Crystal	System	Functional	Remark	Result
(20-27) symmetric tilt grain boundary about the [1-210] axis in hcp Ru	-	r2SCAN + Landauer transport	this method missed its lab check; a lower structure may exist; may not be converged	areal resistance 0.492 fΩ m²; average probability of electron reflection 46.4 %; ballistic Landauer conductance per unit area 0.9433 ×10¹⁵ S/m²
hcp Ru(0001) / C2/m Al8Mo3(010) junction	listed from the bottom up, matched at 14:1 surface cells, strained by up to 2.4%, each crystal's close-packed rows turned from the last one's by 9°	r2SCAN + Landauer transport	this method missed its lab check on sharp joins of pure metals; an idealized interface; sensitive to the cell, as the crystal has few channels; it has moments that may be an artifact	areal resistance 60.5 fΩ m²; ⟨R⟩ for electrons impinging from the bottom Ru lead 99.3 %; ⟨R⟩ from the top Al₈Mo₃ side 51.4 %; ballistic Landauer conductance per unit area 0.01245 ×10¹⁵ S/m²
the Al-terminated θ-CuAl2(110) / 2 atomic planes of rock-salt TiN(001) / Al-terminated θ-CuAl2(110) junction	listed from the bottom up, matched at 5:12:5 surface cells, strained by up to 2.8%, each crystal's close-packed rows turned from the last one's by 16° then 16°	LAK + Landauer transport	the same calculation in r2SCAN missed its lab check on sharp joins of pure metals; an idealized interface; may not be converged	areal resistance 2.92 fΩ m²; average probability of electron reflection 71.9 %; ballistic Landauer conductance per unit area 0.2463 ×10¹⁵ S/m²
Σ17(410)[001] STGB in fcc Au	-	PBEsol + spin-orbit coupling + Landauer transport	the same calculation in r2SCAN missed its lab check	areal resistance 0.241 fΩ m²; average probability of electron reflection 17.5 %; ballistic Landauer conductance per unit area 0.7279 ×10¹⁵ S/m²
the Σ51 (551)[1-10] symmetric tilt grain boundary in fluorite CoSi2	-	r2SCAN + Landauer transport	this method missed its lab check on pure metals' clean boundaries; may include another fault beside the boundary; a lower structure may exist; may depend on the cell's size	areal resistance 2.12 fΩ m²; average probability of electron reflection 63.0 %; ballistic Landauer conductance per unit area 0.2971 ×10¹⁵ S/m²
(113) symmetric tilt boundary with tilt axis [1-10] in C11b MoSi₂	-	r2SCAN + Landauer transport	this method missed its lab check on pure metals' clean boundaries; sensitive to the cell, as the crystal has few channels; may not be converged	areal resistance 20.4 fΩ m²; average probability of electron reflection 73.3 %; ballistic Landauer conductance per unit area 0.03594 ×10¹⁵ S/m²
fcc-Ir(111)/C11b-WSi₂(110) interface	listed from the bottom up, matched at 3:1 surface cells, strained by up to 2.3%, close-packed rows parallel	r2SCAN + Landauer transport	this method missed its lab check on sharp joins of pure metals; an idealized interface; sensitive to the cell, as the crystal has few channels	areal resistance 11.3 fΩ m²; ⟨R⟩ for electrons impinging from the bottom Ir lead 96.7 %; ⟨R⟩ from the top WSi₂ side 50.7 %; ballistic Landauer conductance per unit area 0.06540 ×10¹⁵ S/m²
L12 Al3Sc(111) / about 5 Å of melt-quenched TiN / L12 Al3Sc(111) junction	the lowest in energy of 3 small samples, listed from the bottom up, close-packed rows parallel, the two leads aligned	LAK + Landauer transport	the same calculation in r2SCAN missed its lab check on sharp joins of pure metals; a learned potential made the glass; the film has reacted with the leads	areal resistance 4.87 fΩ m²; average probability of electron reflection 72.4 %; ballistic Landauer conductance per unit area 0.1488 ×10¹⁵ S/m²